DFT results

monoclinic TaZrHfS6 (Cm, #8), two-dimensional crystal, 2 layers
functional: r²SCAN+D3(BJ)
electronic density of states near the Fermi level (within about 0.2 eV): 0.322 states/eV per atom

RuCuZn2 (C2/m), neutral Ru vacancy, 36-atom cell, from the pure elements
functional: PBEsol
defect formation energy: 1.2 eV

monoclinic TiZrHfTe6 (Cm, #8), two-dimensional crystal, 2 layers
functional: TASK
electronic density of states near the Fermi level (within about 0.2 eV): 0.220 states/eV per atom

monoclinic NiPdHf2Si4 (Pm, #6), neutral Ni on the Pd site, 32-atom cell
functional: PBEsol
electronic density of states near the Fermi level (within about 0.4 eV): 0.477 states/eV per atom

cubic Cu5Pd5B2 (F-43m, #216)
functional: LDA
remark: doubtful: it includes the strain energy of another functional's geometry
formation energy per atom: -0.2 eV/atom

Pd4AuSn (C2/m)
functional: r²SCAN+D3(BJ)+SOC
formation energy per atom: -0.4 eV/atom

Sr4Mg5La (P4/mmm), (110) surface, 11.5 Å film
functional: WC
remark: doubtful: it includes the strain energy of another functional's geometry
surface energy γ: 0.7 J/m^2

Heusler InNi2Mg (Fm-3m, #225)
functional: HSE06
calculated E_gap: 0.0 eV

wurtzite-stannite ZnCu2SiS4, Cu-site Ga, 1 in 8
functional: PBEsol
ΔE_sub: 1.4 eV

tetragonal TiLaNaO4 (P4/nmm, #129), (100) facet, 3.7 Å film
functional: PBEsol
surface energy γ: 0.8 J/m^2

orthorhombic NiHfSi3 (Cmmm, #65), (100) facet, 3.9 Å film
functional: HSE06
electron work function: 4.7 eV

tetragonal ordered Cs0.2Rb0.8Br (I4/mmm, #139)
functional: PBEsol
formation energy per atom: -1.9 eV/atom

B1 CrN, Cr-site Pt, 1 in 16
functional: LDA
remark: not the ground state
electronic density of states near the Fermi level (within about 0.4 eV): 1.069 states/eV per atom
spin polarization P close to the Fermi level: 47.59 %
net magnetic moment of the simulation cell (spin only): 33.06 Bohr magnetons
largest local magnetic moment (spin contribution): 2.190 Bohr magnetons

orthorhombic CoErSi2 (Cmcm, #63)
functional: rVV10+U
electronic density of states near the Fermi level (within about 0.2 eV): 0.496 states/eV per atom
spin polarization P close to the Fermi level: 0.05 %
largest local magnetic moment (spin contribution): 3.027 Bohr magnetons

orthorhombic CsH2PO4 (Fdd2, #43)
functional: TPSS
remark: doubtful: it includes the strain energy of another functional's geometry
formation energy per atom: -1.8 eV/atom
lab value: CsH2PO4 (P21/m): formation enthalpy = -374 kcal/mol (298 K)

orthorhombic ordered Hg0.5Zn0.5Se0.5Te0.5 (Pmn2_1, #31)
functional: Stillinger-Weber (force field)
average volume per atom: 28 Å³/atom